DFT results

Crystal & Symmetry & Method & Gravimetric heat capacity at constant volume (298 K) [J/g·K] \\
\hline
sulvanite-type copper tantalum selenide & P$\bar{4}$3m & r2SCAN & 0.275 \\
orthorhombic Ga2Se3 & Imm2 & r²SCAN+rVV10 & 0.312 \\
CaNi2O4 & P2/c & r²SCAN+U & 0.594 \\
CaMg$_3$O$_4$ & Pmmm & r2SCAN & 0.877 \\
AuAsO4 & C2/c & r2SCAN & 0.319 \\
Li(NH$_3$)I & Cmc2$_1$ & r²SCAN+rVV10 & 0.591 \\
LuZnPO & R$\bar{3}$m & r2SCAN & 0.303 \\
Au$_3$F$_8$ & P2$_1$/c & r²SCAN+rVV10 & 0.311 \\
Mg6CdZnO8 & P4/mmm & r2SCAN & 0.694 \\
Ag$_2$CuAsO$_4$ & P1 & r2SCAN & 0.390 \\
KSb(PO4)2 & R-3 & r2SCAN & 0.564 \\
C4H9NaO7 & P-1 & r²SCAN+rVV10 & 1.28 \\